Calculations on BaZn3Ga (I4mm) with PET-MAD-S 1.6 (machine-learned potential) (remark: without LO-TO splitting) yield a top zone-centre optical mode of 176 cm-1.

Calculations on CaSr2I6 (C2/m, No. 12) with PET-MAD-S 1.6+D3(BJ) (machine-learned potential) (remark: without LO-TO splitting) yield a top zone-centre optical mode of 188 cm-1.

With PBEsol, we obtain for CuTiZr (P4/nmm, No. 129) (remark: without LO-TO splitting) a top zone-centre optical mode of 294 cm-1.

Calculations on Ir2CaSiGe (I4mm, No. 107) with PBEsol (remark: without LO-TO splitting) yield a top zone-centre optical mode of 416 cm-1.

Calculations on NbVO4 (Pmma, No. 51) with PBEsol (remark: without LO-TO splitting) yield a top zone-centre optical mode of 791 cm-1.

Calculations on CrCu2S4 (I-42m, No. 121) with rVV10 (remark: without LO-TO splitting) yield a top zone-centre optical mode of 450 cm-1.

Calculations on NbCo3 (R-3m) with SevenNet-l3i5 (machine-learned potential) (remark: without LO-TO splitting) yield a top zone-centre optical mode of 277 cm-1.

With PET-OMat-S (machine-learned potential), we obtain for BiY6Se5 (C2/m, No. 12) (remark: without LO-TO splitting) a top zone-centre optical mode of 213 cm-1.

With EAM (force field), we obtain for Mo6WTa2 (C2/m, No. 12) (remark: without LO-TO splitting) a top zone-centre optical mode of 255 cm-1.

Calculations on Ti6CN3 (P21/m, No. 11) with PBEsol (remark: without LO-TO splitting) yield a top zone-centre optical mode of 637 cm-1.

Calculations on Al3As2Sb (P63mc) with MACE-MPA-0+D3(BJ) (machine-learned potential) (remark: without LO-TO splitting) yield a top zone-centre optical mode of 364 cm-1.

With PBEsol, we obtain for CoRh4V4 (I4/mmm, No. 139) (remark: without LO-TO splitting) a top zone-centre optical mode of 296 cm-1.